Calculated properties

With HISS, we obtain for chlorine incorporated in place of oxygen in an amorphous oxide of In, Ga and Zn in the atomic ratio 4:1:1 (remark: a learned potential made the glass; not checked against measurements; the sites that gave a value needn't be typical) a σ(ΔE_rxn) over sites for filling V_O from ½Cl2 (q = +2 → +1, EF = EC) of 0.76 eV.

Calculations on substitutional F on the O site in amorphous In-Zn-O (In:Zn = 1:3) with DD-PBE0 (remark: a learned potential made the glass; not checked against measurements; the sites that gave a value needn't be typical) yield a σ(ΔE_rxn) over sites for filling V_O from ½F2 (q = 0 → +1, EF = EC) of 0.35 eV and a σ(ΔE_rxn) over sites for filling V_O from ½F2 (q = +2 → +1, EF = EC) of 0.41 eV.

With DD-PBE0, we obtain for one F atom replacing one O atom in a-InGaZnO4 at a reduced density of 5.24 g/cm³ (remark: a learned potential made the glass; not checked against measurements) a σ(ΔE_rxn) over sites for filling V_O from ½F2 (q = 0 → +1, EF = EC) of 0.44 eV and a σ(ΔE_rxn) over sites for filling V_O from ½F2 (q = +2 → +1, EF = EC) of 0.58 eV.

Calculations on nitrogen incorporated in place of oxygen in an amorphous oxide of In, Ga and Zn in the atomic ratio 10:1:1 with HSE06 (relaxed in HSE06) (remark: a learned potential made the glass; not checked against measurements, and a related check on crystals missed; the sites that gave a value needn't be typical) yield a σ(ΔE_rxn) over sites for filling V_O from ½N2 (q = 0 → -1, EF = EC) of 0.49 eV.

With DD-PBE0, we obtain for N on O's site in amorphous In-Ga-Zn oxide (In:Ga:Zn = 5:1:6) (remark: a learned potential made the glass; not checked against measurements, and a related check on crystals missed) a σ(ΔE_rxn) over sites for filling V_O from ½N2 (q = 0 → -1, EF = EC) of 0.36 eV and a σ(ΔE_rxn) over sites for filling V_O from ½N2 (q = +2 → -1, EF = EC) of 0.60 eV.

Calculations on fluorine incorporated in place of oxygen in an amorphous oxide of In, Ga and Zn in the atomic ratio 4:2:3 with HSE06 (relaxed in HSE06) (remark: a learned potential made the glass; not checked against measurements) yield a σ(ΔE_rxn) over sites for filling V_O from ½F2 (q = 0 → +1, EF = EC) of 0.28 eV.

With HSE06 (relaxed in HSE06), we obtain for nitrogen incorporated in place of oxygen in an amorphous oxide of In, Ga and Zn in the atomic ratio 1:1:4 (remark: a learned potential made the glass; not checked against measurements, and a related check on crystals missed; the sites that gave a value needn't be typical) a σ(ΔE_rxn) over sites for filling V_O from ½N2 (q = 0 → -1, EF = EC) of 0.59 eV and a σ(ΔE_rxn) over sites for filling V_O from ½N2 (q = +2 → -1, EF = EC) of 0.50 eV.

Calculations on a single Cl-for-O substitution in amorphous-phase In2O3 with r²SCAN (remark: a learned potential made the glass; not checked against measurements; the sites that gave a value needn't be typical) yield a σ(ΔE_rxn) over sites for filling V_O from ½Cl2 (q = 0 → +1, EF = EC) of 0.36 eV and a σ(ΔE_rxn) over sites for filling V_O from ½Cl2 (q = +2 → +1, EF = EC) of 0.26 eV.